Calculated properties

When tetragonal PtBa2H4 in I4/mmm, tetragonal is calculated with r2SCAN meta-GGA (remark: doubtful: two programs disagree under PBEsol), the hole effective mass (harmonic mean over directions) is 1.162 m₀.

We ran PET-OMat-S (machine-learned potential) on cubic Hg3MgTe4 in P-43m, cubic and found that its highest phonon frequency at q = 0 for the cell used in the calculation is 228.8 cm⁻¹ and its mixing energy relative to HgTe and MgTe in the F-43m structure is 10.54 meV/atom.

We ran DFT (PBEsol) on trigonal Pb2BaS3 in P-3m1, trigonal and found that its volume is 27.8 Å3/atom.

We ran DFT-LDA on In5AlP4Bi2 in P3m1 and found that its formation energy from the elements is -0.11 eV atom⁻¹.

We ran HSEsol on tetragonal GaCa3N3 in P4/mmm, tetragonal and found that its lowest zone-center optical phonon frequency (negative if imaginary) is 111.7 cm⁻¹.

We ran r2SCAN meta-GGA on CoNiSn4 in R-3m and found that its lowest zone-center optical phonon frequency (negative if imaginary) is 79.88 cm⁻¹.

We ran r2SCAN meta-GGA on tetragonal Ga2SbBi in P-4m2, tetragonal and found that its compression modulus is 47 GPa.

We ran r2SCAN meta-GGA on orthorhombic PbGeSiN4 in Imma, orthorhombic and found that its hole effective mass (harmonic mean over directions) is 0.589 m₀.